Calculated properties

Compound	Space group	Case	Functional	Remark	Result
Ti-Co compound TiCo	No. 221	-3.6% axial strain along [111] at fixed cross-section	LDA (VWN)	-	average DOS within approximately ±0.2 eV of the Fermi level 1.300 states/eV per atom; average Fermi velocity 3.384 10⁵ m/s
Ta2Se3	P21/m	-	DFT-PBEsol	-	volume 19.4 Å3/atom
K₂ZnCl₂Br₂	No. 139	-	vdW-DF-cx	-	direction-averaged hole mass mh (harmonic mean) 1.748 m_e
W2Si3Ge	Amm2	-	BLYP	-	average DOS within approximately ±0.2 eV of the Fermi level 0.107 states/eV per atom
LiCu₂InTiSe₄	No. 111	-	DFT-PBEsol	-	volume 24.7 Å3/atom
VHf₃S₄Te₄	No. 156	-	PBEsol+SOC	-	net magnetic moment μ 0.10 μB per atom
Nb-W-Fe-Co compound NbWFe₂Co₈	No. 115	under biaxial strain of +1.5% in the (100) plane	DFT-PBEsol	-	unit-cell parameter c 13.19 angstrom; D_calc 10.26 g/cm³; nearest-neighbor distance averaged over all atoms 2.406 angstrom; shortest Co–neighbor distance in the first coordination shell 2.234 angstrom; maximum distance from Co to its first-shell neighbors 2.374 angstrom; out-of-plane strain normal to (100) -1.195 %
Ge₂H₇N₃O₂	No. 2	-	HSE06+D3(BJ)	doubtful	direction-averaged hole mass mh (harmonic mean) 2.568 m_e
ordered Hg₀.₂₅Zn₀.₇₅S	No. 156	-	TASK	-	calculated minimum direct band gap 2.054 eV
chromium tin sulfide (CrSnS₂)	No. 166	120° spin-spiral state	DFT (r2SCAN)	-	net magnetic moment μ 0.00 μB per atom
MgV₂P₂O₁₀	No. 12	-1% uniaxial strain parallel to [010]	hybrid DFT (HSE06)	-	maximum spin magnetic moment on a single atom 1.039 μB; elastic strain energy 1.096 meV atom⁻¹; σ_uniaxial (tensile > 0) -2.812 GPa
yttrium lead carbide (Y₃PbC)	No. 221	+1.6% biaxial (110) strain at constant perpendicular cell length	DFT (LDA)	-	average DOS within approximately ±0.2 eV of the Fermi level 0.498 states/eV per atom